First-principles data

According to HSE06 on r2SCAN geometries, a Ga atom (neighbours O at 1.95, 1.96, 1.99 and 2.02 Å; nearest metal Ga at 2.99 Å; 1.83 Å from the defect) with the most spin in its sphere at an O vacancy holding one H (charge 0; as H on metal; the missing O was bonded to 3 Ga; nearest metals Ga at 1.8 Å, Ga at 2.1 Å, Ga at 2.1 Å, In at 3.2 Å and Ga at 3.4 Å) in a-InGaO (In:Ga = 1:5) (remark: a learned potential made the glass; it may ionize in a larger cell; this form is never the stable one in HSE06) has a net s spin on the atom (in its PAW sphere) of 0.100 electrons, a net p spin on the atom (in its PAW sphere) of 0.070 electrons and a net d spin on the atom (in its PAW sphere) of 0.015 electrons.
According to HSE06 on r2SCAN geometries, a Ga atom (neighbours O at 1.83, 1.83 and 1.84 Å; nearest metal Zn at 2.89 Å; 1.68 Å from the defect) with the most spin in its sphere at an O vacancy with one H 2.5 Å away (charge 0; as H on metal; the missing O was bonded to 1 Ga and 2 Zn; the metals nearest to the vacant site are Ga at 1.7 Å, Zn at 1.8 Å, Zn at 2.2 Å, Ga at 3.5 Å and Zn at 3.6 Å) in low-density amorphous InGaZnO4 (5.24 g/cm³) (remark: a learned potential made the glass; this form is never the stable one in HSE06) has a net s spin on the atom (in its PAW sphere) of 0.058 electrons, a net p spin on the atom (in its PAW sphere) of 0.091 electrons and a net d spin on the atom (in its PAW sphere) of 0.012 electrons.
According to r²SCAN, a Zn atom (neighbours O at 1.91, 1.96, 1.98 and 2.19 Å; nearest metal Zn at 2.87 Å; 4.74 Å from the defect) at an O vacancy holding one H (charge 0; as H on metal; the missing O was bonded to 1 Ga and 3 Zn; nearest metals Zn at 1.6 Å, Ga at 1.9 Å, Zn at 2.3 Å, Zn at 2.3 Å and Ga at 3.2 Å) in a-GaZnO (Ga:Zn = 1:5) (remark: a learned potential made the glass; it may ionize in a larger cell; this form is never the stable one in HSE06) has a net s spin on the atom (in its PAW sphere) of 0.003 electrons, a net p spin on the atom (in its PAW sphere) of 0.001 electrons and a net d spin on the atom (in its PAW sphere) of 0.003 electrons.
According to HSE06 on r2SCAN geometries, a Zn atom (neighbours O at 1.91, 1.98 and 2.05 Å; nearest metal In at 3.00 Å; 2.16 Å from the defect) at an O vacancy with one H 4.7 Å away (charge 0; as H on metal; the missing O was bonded to 1 In and 2 Zn; the metals nearest to the vacant site are In at 1.6 Å, Zn at 2.2 Å, Zn at 2.4 Å, Zn at 3.1 Å and Ga at 3.4 Å) in amorphous oxide with a metal composition of In:Ga:Zn = 1:1:2 (remark: a learned potential made the glass; it may ionize in a larger cell; this form is never the stable one in HSE06) has a net s spin on the atom (in its PAW sphere) of 0.022 electrons, a net p spin on the atom (in its PAW sphere) of 0.021 electrons and a net d spin on the atom (in its PAW sphere) of 0.010 electrons.
At the r²SCAN level, a Zn atom (neighbours O at 1.95, 2.07 and 2.17 Å; H at 1.65 Å; nearest metal Zn at 2.80 Å; 1.65 Å from the defect) at an O vacancy with one H 2.7 Å away (charge 0; as H on metal; the missing O was bonded to 1 In and 3 Zn; the metals nearest to the vacant site are Zn at 1.9 Å, Zn at 2.0 Å, In at 2.2 Å, Zn at 2.2 Å and Zn at 3.1 Å) in amorphous oxide with a metal composition of In:Ga:Zn = 5:1:6 (remark: a learned potential made the glass; it may ionize in a larger cell; this form is never the stable one in HSE06) shows a net s spin on the atom (in its PAW sphere) of 0.023 electrons, a net p spin on the atom (in its PAW sphere) of 0.034 electrons and a net d spin on the atom (in its PAW sphere) of 0.006 electrons.
At the HSE06 on r2SCAN geometries level, an In atom (neighbours O at 2.09, 2.11, 2.15, 2.17 and 2.34 Å; nearest metal Ga at 3.04 Å; 4.83 Å from the defect) at an O vacancy with two H 2.4 and 2.7 Å away (charge +1; as H2; the missing O was bonded to 1 In, 1 Ga and 1 Zn; the metals nearest to the vacant site are Ga at 2.0 Å, Zn at 2.0 Å, In at 2.9 Å, Ga at 3.1 Å and Ga at 3.2 Å) in amorphous In-Ga-Zn oxide (In:Ga:Zn = 1:2:1) (remark: a learned potential made the glass; this form is never the stable one in HSE06) shows a net s spin on the atom (in its PAW sphere) of 0.004 electrons, a net p spin on the atom (in its PAW sphere) of 0.000 electrons and a net d spin on the atom (in its PAW sphere) of 0.000 electrons.
According to HSE06 on r2SCAN geometries, an H atom (neighbours Zn at 1.66 Å (which has 3 O), Zn at 1.67 Å (3 O); nearest O at 2.72 and 2.85 Å) at an O vacancy holding one H (charge 0; as H on metal; the missing O was bonded to 4 Zn; nearest metals Zn at 1.9 Å, Zn at 2.1 Å, Zn at 2.1 Å, Zn at 2.7 Å and Zn at 3.3 Å) in amorphous In-Zn oxide (In:Zn = 1:3) (remark: a learned potential made the glass; the structure isn't a minimum in HSE06; it may ionize in a larger cell; this form is never the stable one in HSE06) has a net s spin on the atom (in its PAW sphere) of 0.002 electrons.
According to r²SCAN, an O atom (neighbours Ga at 1.84 Å (which has 4 O), Ga at 1.88 Å (3 O), Ga at 2.12 Å (5 O); 2.75 Å from the defect) at an O vacancy with one H 2.2 Å away (charge 0; as H on metal; the missing O was bonded to 3 Ga; the metals nearest to the vacant site are Ga at 1.6 Å, Ga at 1.7 Å, Ga at 2.4 Å, Ga at 3.7 Å and Ga at 3.7 Å) in amorphous oxide with a metal composition of In:Ga:Zn = 1:4:1 (remark: a learned potential made the glass; this form is never the stable one in HSE06) has a net s spin on the atom (in its PAW sphere) of 0.004 electrons and a net p spin on the atom (in its PAW sphere) of 0.049 electrons.
According to HSE06 on r2SCAN geometries, a Ga atom (neighbours O at 1.85, 1.86 and 1.86 Å; nearest metal Ga at 3.05 Å; 1.95 Å from the defect) with the most spin in its sphere at an O vacancy holding one H (charge 0; as H on metal; the missing O was bonded to 2 In and 1 Ga; nearest metals Ga at 2.0 Å, In at 2.0 Å, In at 2.1 Å, In at 3.7 Å and Ga at 3.7 Å) in a-InGaO (In:Ga = 1:1) (remark: a learned potential made the glass; it may ionize in a larger cell; this form is never the stable one in HSE06) has a net s spin on the atom (in its PAW sphere) of 0.153 electrons, a net p spin on the atom (in its PAW sphere) of 0.108 electrons and a net d spin on the atom (in its PAW sphere) of 0.008 electrons.
At the HSE06 on r2SCAN geometries level, an O atom (neighbours Zn at 1.94 Å (which has 4 O), Zn at 2.00 Å (4 O), In at 2.11 Å (5 O), In at 2.44 Å (4 O); 3.03 Å from the defect) at an O vacancy with one H 3.0 Å away (charge 0; as H on metal; the missing O was bonded to 2 In and 2 Zn; the metals nearest to the vacant site are In at 1.8 Å, Zn at 2.1 Å, Zn at 2.1 Å, Zn at 2.5 Å and Zn at 3.4 Å) in amorphous In-Ga-Zn oxide (In:Ga:Zn = 2:1:3) (remark: a learned potential made the glass; the structure isn't a minimum in HSE06; this form is never the stable one in HSE06) shows a net s spin on the atom (in its PAW sphere) of 0.005 electrons and a net p spin on the atom (in its PAW sphere) of 0.055 electrons.
According to r²SCAN, an In atom (neighbours O at 2.06, 2.08 and 2.08 Å; nearest metal In at 3.27 Å; 2.82 Å from the defect) with the most spin in its sphere at an O vacancy holding one H (charge 0; as H on metal; the missing O was bonded to 1 Ga and 2 Zn; nearest metals Ga at 1.9 Å, Zn at 2.0 Å, Zn at 2.3 Å, In at 2.8 Å and Zn at 3.5 Å) in amorphous oxide with a metal composition of In:Ga:Zn = 1:1:4 (remark: a learned potential made the glass; it may ionize in a larger cell; this form is never the stable one in HSE06) has a net s spin on the atom (in its PAW sphere) of 0.148 electrons, a net p spin on the atom (in its PAW sphere) of 0.082 electrons and a net d spin on the atom (in its PAW sphere) of 0.003 electrons.
According to LAK on r2SCAN geometries, an O atom (neighbours Ga at 1.85 Å (which has 4 O), In at 2.07 Å (4 O), In at 2.22 Å (5 O); 2.97 Å from the defect) at an O vacancy holding one H (charge 0; as H on metal; the missing O was bonded to 4 In; nearest metals In at 2.1 Å, In at 2.1 Å, In at 2.1 Å, In at 2.6 Å and In at 2.9 Å) in amorphous oxide with a metal composition of In:Ga:Zn = 3:2:1 (remark: a learned potential made the glass; it may ionize in a larger cell; this form is never the stable one in HSE06) has a net s spin on the atom (in its PAW sphere) of 0.002 electrons and a net p spin on the atom (in its PAW sphere) of 0.049 electrons.
At the LAK on r2SCAN geometries level, a Ga atom (neighbours O at 1.85, 1.85, 1.86 and 1.87 Å; nearest metal Ga at 3.06 Å; 4.67 Å from the defect) at an O vacancy with one H 2.3 Å away (charge 0; as H on metal; the missing O was bonded to 3 Ga; the metals nearest to the vacant site are Ga at 1.8 Å, Ga at 2.0 Å, Ga at 2.2 Å, Ga at 3.1 Å and Zn at 3.4 Å) in a-GaZnO (Ga:Zn = 5:1) (remark: a learned potential made the glass; this form is never the stable one in HSE06) shows a net s spin on the atom (in its PAW sphere) of 0.003 electrons, a net p spin on the atom (in its PAW sphere) of 0.002 electrons and a net d spin on the atom (in its PAW sphere) of 0.001 electrons.